Simulation summary

HSE06//r²SCAN+rVV10 predicts that the removal of one surface atom as SiF4(g) on H-terminated Si(110) (one H per top Si atom) with 4.8 H per nm² replaced by F (1.25 nm² cell) (remark: not checked against measurements; an upper bound) has a removal energy (at the easiest site found, with any ligands taken from the surface) of 4.10 eV.
RPBE//r²SCAN+rVV10 predicts that the removal of one surface atom as AlH3(g) on bare Al(100) following hydrogen adsorption, 3.1 × 10¹⁴ cm⁻² H added (1.27 nm² cell) (remark: not checked against measurements; an upper bound) has a removal energy (at the easiest site found, with any ligands taken from the surface) of 1.25 eV.